r2SCAN run on C49 HfSi2 in Cmcm, No. 63, +1.5% biaxial strain in the (010) plane, other dimensions held (remark: without LO-TO splitting) finished: highest zone-center phonon = 431 cm-1